| compound | symmetry | case | method | remark | result |
|---|---|---|---|---|---|
| Cd4HgSeTe4 | Imm2 | (100) surface, 4.5 Å film | DFT-HSE06 | - | calculated band gap 2.55 eV |
| Mo2TiS5Se | Cm | nanosheet, 2 layers | HISS | - | calculated band gap 0.69 eV |
| TaNb3Ir5 | Imm2 | - | DFT (LDA) | doubtful: it includes the strain energy of another functional's geometry | formation energy -0.51 eV per atom |
| NbTi2Sb | P4/mmm | - | PBEsol+DMFT | - | calculated band gap 0.00 eV |
| Cu3SbSe4 | I-42m | point defect Mo_Sb, 1 in 4 | DFT-PBEsol | - | substitution energy 0.23 eV |
| Zn2Cd3Se2Te3 | Imm2 | (100) facet, 6.5 Å film | DFT-r2SCAN | - | electron affinity 3.76 eV |
| AlZr3C2 MAX phase | - | point defect Sn_Al, 1 in 6 | DFT-r2SCAN | - | lattice constant a 3.341 Å; lattice constant c 19.93 Å; mean distance from the doped site to its 12 nearest neighbours 3.215 Å; change in volume per atom 0.350 % |
| Cu4AgNi | P-3m1 | (10-10) facet, 6.7 Å film | DFT-PBEsol | doubtful | density of states within about 0.2 eV of the Fermi level 0.574 states/eV per atom |
| FeCuCl3Br | P1 | point defect V_Br^0, 24-atom cell | DFT-HSE06 | doubtful | calculated widest gap near the Fermi level 1.138 eV |
| Zn2CuTa | - | (110)-cut slab, about 8 Å thick | DFT-r2SCAN | - | work function 4.37 eV |
| Co2Cu2Al | R-3m | (10-11) surface, 4.4 Å film | DFT-PBEsol | - | work function 4.44 eV |
| inverse spinel iron(II,III) oxide | - | point defect Re_Fe (6-fold site), 16.7% Re | DFT-PBEsol | doubtful | density of states within about 0.4 eV of the Fermi level 0.738 states/eV per atom; spin polarisation near the Fermi level -78.73 %; net spin moment of the cell 19 μB; largest spin moment on one atom 3.491 μB |
| Pt2SeS | P4/mmm | - | DFT-r2SCAN | - | bulk modulus 155 GPa |
| SrBa2S3 | Immm | - | DFT-r2SCAN | - | formation energy -2.44 eV per atom |
| V4Bi2GaAlO16 | P1 | - | vdW-DF3-opt1 | doubtful: it includes the strain energy of another functional's geometry | energy of mixing from GaBiV2O8 and AlBiV2O8 in the P-1 structure 0.468 meV/atom |
| Sn2InFe3 | Cmmm | - | DFT-PBEsol | not the ground state | density of states within about 0.4 eV of the Fermi level 0.677 states/eV per atom; spin polarisation near the Fermi level -42.92 %; shear modulus (Hill average) 68.48 GPa; Young's modulus (Hill average) 172.7 GPa; elastic constant C11 224.0 GPa; elastic constant C12 93.92 GPa |
| FeBaSi3 | I4mm | (100) facet, 12.7 Å film | HISS | doubtful: it includes the strain energy of another functional's geometry | surface energy -0.99 J/m² |
| ZnBa2AsSb | P21/m | point defect Se_As, 25% Se | r²SCAN+D4 | - | calculated widest gap near the Fermi level 0.614 eV; calculated gap between filled and empty levels 0.000 eV |
| Ir2LaB2C | I4/mmm | - | MACE-MPA-0 (machine-learned potential) | - | formation energy -0.60 eV per atom |
| Al2GaAs2Sb | P1 | point defect Ga_As^0 (site 2 of 4), 48-atom cell | DFT-r2SCAN | - | mean outward shift of the defect site's first shell of neighbours -0.032 Å; largest shift of a host atom 0.115 Å |
| Zn2Ir3Y3Mg | Amm2 | (010) facet, 12.2 Å film | DFT-PBEsol | - | surface energy 1.55 J/m² |
| YCoSi | P4/nmm | - | DFT-r2SCAN | - | density of states within about 0.2 eV of the Fermi level 0.544 states/eV per atom |
| Sr3SeS2 | P-3m1 | - | DD-PBE0 | - | calculated band gap 3.55 eV |
| NbTiCN | C2/m | (110) facet, 7.8 Å film | DFT-r2SCAN | - | mean distance to the nearest neighbour 2.025 Å; distance between the film's outermost nuclei 6.966 Å; shortest distance between two atoms 1.964 Å |